DFT results

hexagonal Co in #194, shear plane (101̄0), shear direction [0001], remaining stresses zero by DFT (PBEsol) => magnetic moment (per 2-atom cell, at 0% shear strain) 3.14 μB, magnetic moment (per 2-atom cell, at 1.4% shear strain) 3.14 μB, magnetic moment (per 2-atom cell, at 3.5% shear strain) 3.14 μB, magnetic moment (per 2-atom cell, at 7% shear strain) 3.15 μB, magnetic moment (per 2-atom cell, at 8.8% shear strain) 3.16 μB, magnetic moment (per 2-atom cell, at 9.7% shear strain) 3.16 μB